r2SCAN run on Sr2AgIn3Al4 (P-4m2) finished: Al 3p PDOS per atom integrated over occupied states = 2.3, centroid of the occupied Al 3p PDOS (EF = 0) = -2.92 eV
r2SCAN run on Ce2Ni5C3 (P4/mbm) finished: C 2p PDOS per atom integrated over occupied states = 3.4, centroid of the occupied C 2p PDOS (EF = 0) = -5.28 eV
r2SCAN run on LaPtIn (Pnma) finished: In 5s PDOS per atom integrated over occupied states = 1.2, centroid of the occupied In 5s PDOS (EF = 0) = -5.89 eV, In 5p PDOS per atom integrated over occupied states = 2.0, centroid of the occupied In 5p PDOS (EF = 0) = -2.71 eV
r2SCAN run on orthorhombic La2Ni5Ga3 (Ibam) finished: Ga 4s PDOS per atom integrated over occupied states = 1.2, centroid of the occupied Ga 4s PDOS (EF = 0) = -6.83 eV, Ga 4p PDOS per atom integrated over occupied states = 2.4, centroid of the occupied Ga 4p PDOS (EF = 0) = -2.93 eV